formula  symmetry  system  theory  remark  result
BaIrPb  P4/nmm  -  BLYP  -  density of states within about 0.2 eV of the Fermi level 0.734 states/eV per atom
CoAl  P2$_{1}$3  -  GGA-PBEsol  doubtful: the average over energy may be far from the value at the Fermi level itself, and can even change the other way  density of states within about 0.2 eV of the Fermi level 0.794 states/eV per atom
Ag4ScGaB2S8  C2  -  AM05  -  hole mass (harmonic mean over directions) 1.304 m_e
MgYCu2  P63/mmc  -  SevenNet-0 (machine-learned potential)  -  bulk modulus 75 GPa
TiCo4Al5  P4/mmm  -  r²SCAN  -  volume 12.2 Å³/atom
Ag$_{3}$SeO$_{3}$F$_{3}$  R3  -  GGA-PBEsol  without LO-TO splitting  highest zone-center phonon frequency 627 cm-1
HfTi$_{2}$Cr$_{2}$N$_{5}$  R$\bar{3}$m  -  PET-OMat-S (machine-learned potential)  not the ground state  formation energy -1.25 eV/atom
NbRuIrCu  Pmmm  biaxially strained by +2.4% in the (001) plane, cell otherwise fixed  optB88-vdW  -  calculated band gap 0.00 eV
Mg$_{2}$LaTaO$_{6}$  R3  -  HSE  doubtful  mean electron effective mass 2.02 m_e
MgCr5Te8  F-43m  -  HSE  doubtful: it includes the strain energy of another functional's geometry  formation energy -0.56 eV/atom
HfCo$_{2}$NiSi$_{5}$  P3m1  uniaxial [0001] strain of +1.6%  GGA-PBEsol  -  volume 13.8 Å³/atom
NaInSe2  I-42d  -  GGA-PBEsol  -  elastic constant C33 20.38 GPa; elastic constant C44 12.60 GPa; Poisson's ratio (Hill average) 0.369; longitudinal speed of sound in a polycrystal 2.844 km/s; transverse speed of sound in a polycrystal 1.295 km/s; elastic Debye temperature 140.0 K
Pb$_{4}$HgS$_{4}$Te  I4/m  -  MACE-MPA-0 (machine-learned potential)  -  shear modulus (Hill average) 12.86 GPa; Young's modulus (Hill average) 30.15 GPa; elastic constant C11 23.73 GPa; elastic constant C12 -3.63 GPa; elastic constant C13 5.74 GPa; elastic constant C33 123.9 GPa
MnGa$_{2}$Al$_{6}$  P$\bar{6}$2c  -  BEEF-vdW  -  density of states within about 0.4 eV of the Fermi level 0.327 states/eV per atom
Fe$_{3}$AlSn$_{2}$  P6/mmm  -  GGA-PBEsol  -  calculated band gap 0.00 eV
Mg$_{3}$Zn$_{3}$S$_{2}$Se$_{4}$  P3m1  -  HSE  -  mean electron effective mass 0.18 m_e
Pd$_{10}$Au$_{2}$SeS  I4/mmm  uniaxial [001] strain of +2%  vdW-DF2  -  density of states within about 0.4 eV of the Fermi level 0.637 states/eV per atom
ZnCd$_{3}$S$_{4}$  Pm  -  r²SCAN  -  mean electron effective mass 0.17 m_e
Ga2Ge2O7  C2/c  -  LDA  doubtful: it includes the strain energy of another functional's geometry  formation energy -2.07 eV/atom
TaPd$_{4}$  I4/m  -  RPA@r2SCAN  -  formation energy -0.42 eV/atom
Pt6CdAl  P4/mmm  on the lattice of Pt6InAl  r²SCAN  -  elastic constant C33 287.1 GPa; elastic constant C44 91.73 GPa; Poisson's ratio (Hill average) 0.360; longitudinal speed of sound in a polycrystal 4.229 km/s; transverse speed of sound in a polycrystal 1.977 km/s; elastic Debye temperature 265.8 K
W$_{3}$Mo$_{2}$  Fmmm  uniaxial [001] strain of +1.5%  LDA  doubtful  energy relative to the unstrained cell 4.051 meV/atom
CsRbNaAs  P6$_{3}$mc  under an applied pressure of 1 GPa  GGA-PBEsol  -  mean electron effective mass 0.14 m_e
SrCaMo$_{2}$O$_{8}$  I$\bar{4}$  -  r²SCAN  -  lattice constant a 5.332 Å; lattice constant c 11.69 Å; density 4.473 g/cm³; mean distance to the nearest neighbour 1.902 Å
Ca$_{8}$Co  Fm$\bar{3}$m  uniaxial [110] strain of -0.75%  GAM  doubtful  density of states within about 0.2 eV of the Fermi level 0.924 states/eV per atom
AuAg2Sn3  P63/mmc  -  GGA-PBEsol  -  formation energy -0.09 eV/atom
CsLaS2  P63/mmc  -  MACE-MPA-0 (machine-learned potential)  -  shear modulus (Hill average) 20.00 GPa; Young's modulus (Hill average) 50.73 GPa; elastic constant C11 66.79 GPa; elastic constant C12 24.45 GPa; elastic constant C13 20.75 GPa; elastic constant C33 62.97 GPa
Ba$_{3}$HfSnO$_{7}$  I4mm  -  MACE-MPA-0 (machine-learned potential)  -  lowest optical phonon at the zone centre (negative if imaginary) 63.07 cm⁻¹
Sc3Pt4Zn2  C2/m  -  r²SCAN  -  density of states within about 0.2 eV of the Fermi level 0.410 states/eV per atom; shear modulus (Hill average) 41.26 GPa; Young's modulus (Hill average) 111.7 GPa; Poisson's ratio (Hill average) 0.353; longitudinal speed of sound in a polycrystal 3.997 km/s; transverse speed of sound in a polycrystal 1.902 km/s
InSH  P$\bar{6}$m2  lattice fixed to that of ScSH  r²SCAN  -  bulk modulus 170 GPa
NaAlSiS$_{4}$  I$\bar{4}$  lattice fixed to that of AgAlSiS$_{4}$  HSE  -  mean distance to the nearest neighbour 2.209 Å; mean distance from the Na site to its 4 nearest neighbours 2.628 Å
CsTlF$_{2}$  Amm2  -  GGA-PBEsol  doubtful  mean electron effective mass 0.42 m_e